DFT results

DFT (r2SCAN) predicts that a (10-10)-oriented ZrFeSb surface (space group #186) (thickness t = 11.2 Å) has a surface energy of 1.3 J/m².
Stillinger-Weber (force field) gives Cd4HgS2Se3 (space group Cm) a Hill-averaged shear modulus GH of 31.69 GPa, an E_VRH of 80.17 GPa, a Poisson's ratio (Hill) of 0.265, a longitudinal acoustic velocity (polycrystalline average) of 4.084 km s⁻¹, an isotropic aggregate VS of 2.309 km s⁻¹ and a Debye temperature derived from elastic moduli of 256.2 K.
r2SCAN+rVV10 gives a (11-20)-oriented Cd2Zn3STe4 surface (space group #160) (thickness t = 6.5 Å) an ionization energy of 5.6 eV.
PBEsol+DMFT gives tantalum replacing niobium in Ba2FeNbO6 (space group #225) (1 out of 4) (remark: not the ground state) a maximum PM-phase persistent d-shell moment of 4.706 μ_B and a largest unscreened (instantaneous) d-shell local moment of 4.734 μ_B.
HSE12s gives a (110)-oriented RbAlO2 surface (space group #122) (thickness t = 11.9 Å) an ionization energy of 5.8 eV.
DFT (PBEsol) gives a (010)-cut slab of Cu5Sb (~8 Å thick) (remark: doubtful) a N(E) within ~0.2 eV of EF of 0.232 states/eV per atom.
DD-PBE0 predicts that a neutral indium vacancy in K3InBr4 (space group #139) (periodic cell with 32 atoms) (remark: doubtful) has a calculated largest eigenvalue gap in the neighborhood of the Fermi level of 1.915 eV.
PET-OMAD-S (machine-learned potential) predicts that Sb4AsPTeS3 (space group #8) (remark: doubtful: it includes the strain energy of another functional's geometry) has a ΔE_mix vs. Cm Sb4As2TeS3 and Cm Sb4P2TeS3 of 5.798 meV/atom.
DFT (PBEsol) gives a (010)-oriented BaLa5Sb6 surface (space group #12) (thickness t = 6.9 Å) a workfunction of 3.7 eV.
optPBE-vdW predicts that a (100)-cut slab of SrMnSi (thickness t ≈ 10 Å (ordered-cell indices)) has a magnetization M of 0.8 μB/atom.
HSEsol gives a neutral Mo-on-Se antisite (site 4 of 4) in NbWMo2Se8 (space group Imm2) (24-atom cell) a N(E) within ~0.4 eV of EF of 0.051 states/eV per atom.
DFT (r2SCAN) predicts that a neutral nitrogen vacancy in Ni6In2N (space group #225) (periodic cell with 36 atoms) has an average outward movement of the atoms coordinating the defect site of -0.006 Å and a maximum change in position of a host atom of 0.050 Å.
LAK gives GaSb (space group #225) a N(E) within ~0.4 eV of EF of 0.505 states/eV per atom.
optB88-vdW predicts that a (001)-oriented Pt3Ag2 surface (space group #139) (thickness t = 10.1 Å) has a workfunction of 4.7 eV.
SOGGA gives a (100)-oriented La4CoBi2 surface (space group #139) (thickness t = 12.4 Å) a N(E) within ~0.2 eV of EF of 0.881 states/eV per atom.
PET-MAD-S 1.6 (machine-learned potential) predicts that SrMg4AgZn2 (space group #166) has a Hill-averaged shear modulus GH of 17.28 GPa, an E_VRH of 44.71 GPa, an elastic stiffness coefficient c11 of 75.78 GPa, an elastic stiffness coefficient c12 of 25.19 GPa, an elastic stiffness coefficient c13 of 22.28 GPa and an elastic stiffness coefficient c33 of 45.02 GPa.
DFT (LDA) gives BaAlSnH (space group P3m1) a calculated minimum direct energy gap of 1.245 eV.
DFT (r2SCAN) predicts that the (110) surface of Co4Ga3Ge (space group P4/mmm) (4.0 Å film) has a N(E) within ~0.2 eV of EF of 0.461 states/eV per atom, a spin polarization near the Fermi level of -19.63 % and a largest on-site spin moment of 1.671 μ_B.
MS2 predicts that a neutral aluminum vacancy (next to 4 P) in Al8NP7 (space group #115) (64-atom host supercell, chemical potentials taken from the elemental phases) (remark: doubtful: it includes the strain energy of another functional's geometry) has a ΔEf of 5.6 eV.
DFT (r2SCAN) predicts that neutral interstitial sulfur in MgS (space group #59) (periodic cell with 72 atoms) has a maximum change in position of a host atom of 0.515 Å.
PET-OMAD-S (machine-learned potential) gives Nb6W (space group #12) a Debye temperature derived from elastic moduli of 230.4 K.
DFT (PBEsol) gives a neutral Te vacancy in a sheet of Sn2S3Te (36-atom cell, from the pure elements) a ΔEf of 1.0 eV.
r2SCAN+SOC predicts that the (001) surface of Pt3Sn4 (space group C2/m) (10.8 Å film) (remark: doubtful: it includes the strain energy of another functional's geometry) has a surface energy of 0.9 J/m².
DFT (r2SCAN) gives Th2Pd2In (space group P4/mbm) a cell length a of 7.895 Å, a lattice parameter c of 3.858 Å, a mass density of 10.94 g/cm³, a mean nearest-neighbour (NN) spacing of 2.934 Å and a minimum distance between any two atoms of 2.861 Å.
DFT (r2SCAN) gives TiCoNiAl (space group F-43m) (remark: doubtful: a missing or small moment may come from starting with too little spin, or none) a N(E) within ~0.4 eV of EF of 0.855 states/eV per atom.
r2SCAN+rVV10 gives the (110) surface of PbSnSTe (space group P21/m) (11.0 Å film) an electron affinity of 3.4 eV.
PET-OMat-S (machine-learned potential) predicts that LiTi3Co8Si4 (space group #221) has an average volume per atom of 11 Å3/atom.
hybrid DFT (HSE06) gives ZrTiSn (space group #189) a calculated Eg of 0.0 eV.
rVV10 gives a neutral zirconium vacancy (next to 6 Se) in Zr3Se2Te4 (space group #164) (periodic cell with 36 atoms) a N(E) within ~0.4 eV of EF of 0.468 states/eV per atom.
DFT (PBEsol) predicts that CaHgO2 (space group #12) has a Hill-averaged shear modulus GH of 18.37 GPa, an E_VRH of 50.96 GPa, a Poisson's ratio (Hill) of 0.387, a longitudinal acoustic velocity (polycrystalline average) of 3.865 km s⁻¹, an isotropic aggregate VS of 1.661 km s⁻¹ and a Debye temperature derived from elastic moduli of 217.3 K.
PBEsol+DMFT gives LiLa2RuO6 (space group #12) (remark: not the ground state) a maximum PM-phase persistent d-shell moment of 2.309 μ_B and a largest unscreened (instantaneous) d-shell local moment of 2.635 μ_B.
DFT (PBEsol) predicts that a free-standing 2D crystal of ordered MoSe1.6Te0.4 has an ionization energy of 5.2 eV.